DFT results

compound, symmetry, functional, result
Ni3Ir2Pt2 intermetallic, #12, DFT-r2SCAN, Ni–Pt nearest-neighbor distance 2.51 Å; Ni–Ir nearest-neighbor distance 2.62 Å
Sc3TiCu4 intermetallic, #123, DFT-r2SCAN, Ti–Cu nearest-neighbor distance 2.66 Å; Sc–Cu nearest-neighbor distance 2.78 Å
Y6SiAs2S3, C2/m, DFT-r2SCAN, Y–Si nearest-neighbor distance 2.80 Å; Y–As nearest-neighbor distance 2.84 Å; Y–S nearest-neighbor distance 2.84 Å
CsCuZrSeS2, #63, r²SCAN+rVV10, Cu–S nearest-neighbor distance 2.27 Å; Cu–Se nearest-neighbor distance 2.44 Å; Zr–S nearest-neighbor distance 2.60 Å; Cs–Se nearest-neighbor distance 3.50 Å
lithium actinium copper antimonide LiAcCu2Sb2, #164, DFT-r2SCAN, Cu–Sb nearest-neighbor distance 2.62 Å; Li–Cu nearest-neighbor distance 2.86 Å; Ac–Sb nearest-neighbor distance 3.36 Å
Ce2US5, Pnma, DFT-r2SCAN, U–S nearest-neighbor distance 2.68 Å; Ce–S nearest-neighbor distance 2.93 Å
SrCaCu2Ga2 intermetallic, #164, DFT-r2SCAN, Cu–Ga nearest-neighbor distance 2.50 Å; Ca–Cu nearest-neighbor distance 3.09 Å; Sr–Ga nearest-neighbor distance 3.35 Å
C5H5O3N, #2, r²SCAN+rVV10, H–O nearest-neighbor distance 1.02 Å; C–H nearest-neighbor distance 1.08 Å; C–O nearest-neighbor distance 1.23 Å; C–N nearest-neighbor distance 1.32 Å
MgSc5N6, C2/m, DFT-r2SCAN, Sc–N nearest-neighbor distance 2.20 Å; Mg–N nearest-neighbor distance 2.28 Å
rubidium strontium cadmium bromide Rb2SrCdBr6, #14, r²SCAN+rVV10, Cd–Br nearest-neighbor distance 2.76 Å; Sr–Br nearest-neighbor distance 2.99 Å; Rb–Br nearest-neighbor distance 3.40 Å
rubidium sodium technetium chloride RbNaTcCl6, #163, r²SCAN+rVV10, Tc–Cl nearest-neighbor distance 2.36 Å; Na–Cl nearest-neighbor distance 2.75 Å; Rb–Cl nearest-neighbor distance 3.22 Å
Ba2Pd4ZnSn3 intermetallic, #115, DFT-r2SCAN, Pd–Sn nearest-neighbor distance 2.69 Å; Pd–Zn nearest-neighbor distance 2.69 Å; Ba–Zn nearest-neighbor distance 3.55 Å
BaPd2Ge2, I4/mmm, DFT-r2SCAN, Pd–Ge nearest-neighbor distance 2.51 Å; Ba–Ge nearest-neighbor distance 3.56 Å
Mg2MnPd6 intermetallic, #136, DFT-r2SCAN, Mn–Pd nearest-neighbor distance 2.61 Å; Mg–Pd nearest-neighbor distance 2.67 Å
Sc2RhAg intermetallic, #225, DFT-r2SCAN, Sc–Ag nearest-neighbor distance 2.87 Å; Sc–Rh nearest-neighbor distance 2.87 Å
Rb4Nd3SmSe8, R-3m, r²SCAN+rVV10, Sm–Se nearest-neighbor distance 2.95 Å; Nd–Se nearest-neighbor distance 2.97 Å; Rb–Se nearest-neighbor distance 3.42 Å